Fe2Al3Si [Fd-3m], In substituting for Fe, 1 in 8 by DFT-r2SCAN (remark: doubtful: the average over energy may be far from the value at the Fermi level itself, and can even change the other way) => DOS within ~0.4 eV of E_F 0.480 states/eV per atom